A freestanding sheet of monoclinic BiS4Ta (space group Cm) (2 layers) was studied in r2SCAN (remark: doubtful: the cells may differ in a second way, such as a distortion that only some of them made, so their differences needn't come from the stated change), where its density of states within about 0.2 eV of the Fermi level equals 0.251 states/eV per atom. Within LDA (VWN), a (001)-oriented slab of Au2Ti (about 13 Å thick) is found to have a density of states within about 0.2 eV of the Fermi level of 1.109 states/eV per atom and a largest spin moment on one atom of 0.001 μB. monoclinic GeSiW (space group Cm) was studied in PBEsol, where its density of states within about 0.2 eV of the Fermi level equals 0.158 states/eV per atom. Within PBEsol, the (010) facet of orthorhombic C3Hf2Ti (space group Immm) (9.0 Å film) is found to have a density of states within about 0.2 eV of the Fermi level of 0.164 states/eV per atom. orthorhombic B4V3 (space group Immm) was studied in LDA, where its density of states within about 0.2 eV of the Fermi level equals 0.408 states/eV per atom. Within PW91, the (11-20) surface of PdAuAl4 (space group R-3m) (4.2 Å film) is found to have a density of states within about 0.2 eV of the Fermi level of 0.628 states/eV per atom. A (111)-oriented slab of Pt3Ti (about 9 Å thick, with Ni for the outermost Pt) was studied in WC, where its density of states within about 0.2 eV of the Fermi level equals 0.614 states/eV per atom. Sc3RuC4 (space group Immm) was studied in LDA, where its density of states within about 0.2 eV of the Fermi level equals 0.359 states/eV per atom. Within PBEsol, the (11-20) surface of Co2AlSi2 (space group P-3m1) (5.8 Å film) is found to have a density of states within about 0.2 eV of the Fermi level of 0.593 states/eV per atom. The (10-10) facet of trigonal Bi2Li3Y (space group P-3m1) (12.1 Å film) was studied in PBEsol (remark: doubtful), where its density of states within about 0.2 eV of the Fermi level equals 0.126 states/eV per atom. The (100) facet of orthorhombic PdPtSi2 (space group Pmn2_1) (5.3 Å film) was studied in PBEsol, where its density of states within about 0.2 eV of the Fermi level equals 0.417 states/eV per atom. Fe2AsCl (space group P4mm) was studied in LDA, where its density of states within about 0.2 eV of the Fermi level equals 0.526 states/eV per atom, its mean Fermi velocity equals 2.803 10⁵ m/s, its spin polarisation near the Fermi level equals 12.87 % and its largest spin moment on one atom equals 2.210 μB. Within PBE, the (11-20) surface of CoCu2 (space group P-3m1) (3.7 Å film) is found to have a density of states within about 0.2 eV of the Fermi level of 0.822 states/eV per atom, a spin polarisation near the Fermi level of -62.80 % and a largest spin moment on one atom of 1.884 μB. The (100) facet of orthorhombic B2FeW2 (space group Immm) (11.1 Å film) was studied in PBEsol (remark: doubtful), where its density of states within about 0.2 eV of the Fermi level equals 0.750 states/eV per atom. The (010) facet of orthorhombic titanium monosilicide (TiSi) (space group Cmmm) (8.2 Å film) was studied in LDA, where its density of states within about 0.2 eV of the Fermi level equals 0.871 states/eV per atom. The (001) surface of PdSn4 (space group Ccce) (12.8 Å film) was studied in r2SCAN, where its density of states within about 0.2 eV of the Fermi level equals 0.427 states/eV per atom. A (110)-oriented slab of FePt (about 8 Å thick) was studied in WC, where its density of states within about 0.2 eV of the Fermi level equals 1.094 states/eV per atom, its spin polarisation near the Fermi level equals -56.75 % and its largest spin moment on one atom equals 3.188 μB. Within PBE, a freestanding sheet of HSn3 is found to have a density of states within about 0.2 eV of the Fermi level of 0.027 states/eV per atom. CoPtSi2 (space group Pmc21) was studied in PBEsol, where its density of states within about 0.2 eV of the Fermi level equals 0.226 states/eV per atom. A (111)-oriented slab of gold (Au) (about 12 Å thick) was studied in PBE, where its density of states within about 0.2 eV of the Fermi level equals 0.308 states/eV per atom. Within PBE, the (11-20) facet of hexagonal Al4LaTi (space group P6/mmm) (6.7 Å film) is found to have a density of states within about 0.2 eV of the Fermi level of 0.667 states/eV per atom. The (10-10) facet of NiAs-type chromium antimonide (3.5 Å film) was studied in LDA, where its density of states within about 0.2 eV of the Fermi level equals 1.067 states/eV per atom and its largest spin moment on one atom equals 3.492 μB. The (11-20) facet of rhombohedral CGeSi2 (space group R3m) (7.0 Å film) was studied in PW91, where its density of states within about 0.2 eV of the Fermi level equals 0.215 states/eV per atom. Within PBEsol, the (010) surface of W3Re (space group Immm) (8.9 Å film) is found to have a density of states within about 0.2 eV of the Fermi level of 0.960 states/eV per atom.